Calculated properties

monoclinic HfO2 [P21/c], S on O's site next to Sr on Hf's site, charge -1, spin 1/2, on the O site with 3 Hf at a mean 2.08 Å, about C1 symmetry, nucleus: S with 2 O at 2.33 to 2.56 Å, 3 Hf at 2.44 to 2.73 Å and 1 Sr at 2.92 Å, part of the defect and with the most spin | HSE06 (remark: this charge is never the stable one; the isotropic part lacks core polarization) | isotropic component of the sulfur-33 hyperfine interaction 30.9 MHz | anisotropic ³³S hyperfine parameter b (A∥ = a + 2b) 61.6 MHz